We ran LDA on a neutral aluminum vacancy defect (VAl) in NaAlP₂S₆ (Fdd2) (40-atom simulation cell) and found that its cell spin magnetic moment is 0.997 Bohr magnetons and its highest spin moment of any atom is 0.236 Bohr magnetons.
We ran HSE06 on ordered Hg₀.₂₅Zn₀.₇₅S₀.₇₅Se₀.₂₅ (P3m1) and found that its calculated largest spacing between adjacent energy levels near the Fermi level is 1.411 eV and its calculated energy separation between the highest filled and lowest empty states is 1.411 eV.
We ran r²SCAN on HfZr₂CN₂(110) (I4/mmm) (11.4-Å-thick slab) and found that its work function is 2.42 eV.
When arsenic substituting for antimony (AsSb) (site 4 of 4) in InGa₅Sb₆ (R3) (1 out of 24) is calculated with PET-MAD-S 1.6 (machine-learned potential), the substitutional energy is -0.12 eV.
When a (001)-oriented film of PdIn (thickness ~10 Å, Cd replacing the outermost In atoms) is calculated with GGA-PBEsol, the nearest-neighbor distance averaged over all atoms is 2.686 Å, the thickness d from the bottommost to the topmost atom is 8.646 Å and the nearest-neighbour separation between a substitutional atom and the host film is 2.760 Å.
When a neutral zirconium vacancy defect (VZr) in Zr₄Ru₇Ge₆ (Im3̄m) (34-atom simulation cell) is calculated with r²SCAN+D3(BJ)-ATM, the electronic density of states near the Fermi level (within about 0.4 eV) is 0.628 states/eV per atom.
We ran r²SCAN on Au₂In₂SnBi(112̄0) (R3m) (9.3-Å-thick slab) and found that its electronic density of states near the Fermi level (within about 0.2 eV) is 0.478 states/eV per atom.
We ran SG4 on the (11-20) surface of ScNi2Sb (P63/mmc) (10.5 Å film) (remark: doubtful: it includes the strain energy of another functional's geometry) and found that its surface energy per unit area is 1.65 J/m².
We ran MACE-MPA-0 (machine-learned potential) on PdFe₃CuNi₂ (P1) and found that its B0 is 164 GPa.
We ran r²SCAN+D3(BJ) on sulfur substituting for nitrogen (SN) in Mo₃Pd₂N (P4₁32) (1 out of 4) and found that its substitutional energy is 1.04 eV.
When HfPTe (Immm) is calculated with r²SCAN, the average volume per atom is 22.7 A^3/atom.
When CdGa₂HfO₆(101̄0) (P3̄m1) (8.9-Å-thick slab) is calculated with r²SCAN, the calculated minimum direct energy gap is 1.895 eV.
When LaScZn₈Ga₄ (C2/m) is calculated with HSE06, the formation energy is -0.29 eV per atom.
We ran optPBE-vdW on manganese substituting for ruthenium (MnRu) in TaRuPd₂ (P4/mmm) (1 out of 8) (remark: doubtful: it includes the strain energy of another functional's geometry) and found that its substitutional energy is 0.14 eV.
When neutral tellurium on the arsenic site (TeAs) in La₂AsTe (R3̄m) (28-site supercell, all Δμ = 0 relative to the elemental phases) is calculated with GGA-PBEsol, the formation enthalpy is 0.02 eV.
We ran r²SCAN on the (10-10) surface of MoPd5 (P-62m) (8.3 Å film) and found that its electronic density of states near the Fermi level (within about 0.2 eV) is 0.975 states/eV per atom.
When Y₆Zn₅Al(010) (Cmmm) (7.5-Å-thick slab) is calculated with r²SCAN, the electronic density of states near the Fermi level (within about 0.2 eV) is 0.758 states/eV per atom.
We ran HSE06 on YScCu₂Ga₂(112̄0) (P3̄m1) (4.2-Å-thick slab) (remark: doubtful: it includes the strain energy of another functional's geometry) and found that its surface energy per unit area is 1.51 J/m².
We ran GGA-PBEsol on Ta₆Ru₅Rh (C2/m) and found that its formation energy is -0.37 eV per atom.
When vanadium substituting for magnesium in chalcopyrite magnesium germanium phosphide (1 out of 8) is calculated with r²SCAN, the cell spin magnetic moment is 3.004 Bohr magnetons and the highest spin moment of any atom is 2.333 Bohr magnetons.
When RuIr2NiAl4 (P4mm) is calculated with HSE06, the electronic density of states near the Fermi level (within about 0.4 eV) is 0.156 states/eV per atom.
When Al₈C₂S₅O₃ (P1) is calculated with r²SCAN0, the calculated E_gap is 4.85 eV.
When a neutral rhodium vacancy defect (VRh) in rhodium trifluoride (RhF₃) (Fd3̄m) (F-rich limit, 32-atom supercell) is calculated with r²SCAN+D3(BJ), the formation enthalpy is -2.12 eV.
When Rh5Cu (C2/m) is calculated with r²SCAN, the electronic density of states near the Fermi level (within about 0.2 eV) is 1.514 states/eV per atom.
When neutral scandium on the lanthanum site (ScLa) in LaScNi₄ (F4̄3m) (24-atom simulation cell) is calculated with r²SCAN, the electronic density of states near the Fermi level (within about 0.4 eV) is 0.710 states/eV per atom.
When Cd substituting for In (site 3 of 3) in In6NPAs4 (C2) (1 in 24) is calculated with HSE06 (remark: doubtful: it includes the strain energy of another functional's geometry), the substitutional energy is 1.13 eV.
We ran HSEsol on the (10-10) surface of Ti6CuGa2 (P-62m) (12.6 Å film) and found that its electronic density of states near the Fermi level (within about 0.2 eV) is 0.753 states/eV per atom.
We ran GGA-PBEsol on La3N2S (P-3m1) and found that its lowest zone-center optical phonon frequency (negative if imaginary) is 81.53 cm^-1.
We ran TM on RbMoTeO₆(112̄0) (P312) (8.0-Å-thick slab) and found that its work function is 7.33 eV.
When Ti₁₁PbAl₄O₂ (P4mm) (middle pair) is calculated with PBEsol+DMFT, the largest screened d-shell local moment in the paramagnetic phase is 0.277 Bohr magnetons and the max. instantaneous d moment is 1.663 Bohr magnetons.
We ran HSE06 on the (010) surface of Cs2Cd2OSe2 (C2/m) (4.3 Å film) and found that its surface energy per unit area is 0.26 J/m².
We ran HSE06 on a neutral zinc interstitial (Znᵢ) in Zn₃GeSb₄ (I4̄2m) (32-atom simulation cell) and found that its electronic density of states near the Fermi level (within about 0.4 eV) is 0.339 states/eV per atom.